Simulation summary

Al2Ga2InSb5 (R3m), (11-20) surface, slab thickness = 8.9 Å
functional: PBE+D3
computed band gap: 0.83 eV

InNi2Sb (Pmn21), (100) surface, slab thickness = 5.7 Å
functional: r²SCAN
work function: 4.62 eV

GeSi2 (C2/m), (100) surface, 5.8 Å thick hydrogen-passivated film
functional: optB88-vdW
IP: 5.10 eV

GeS, nanosheet
functional: GGA-PBEsol
remark: doubtful
cell length b: 3.983 Å